First-principles data

CF2O(ads) → CF2(ads) + O(ads) on the Ir(111) surface
functional: rev-vdW-DF2
remark: this method missed its lab check
activation barrier from the adsorbed reactant: 0.78 eV
energy of the transition state relative to the gas-phase reactant: 0.30 eV

the reaction SiBrCl2* → SiBrCl* + Cl* on Si-terminated tetragonal MoSi2(112)
functional: RPBE//rev-vdW-DF2
remark: the saddle is mainly another motion than the bond's breaking
activation barrier from the adsorbed reactant: 0.54 eV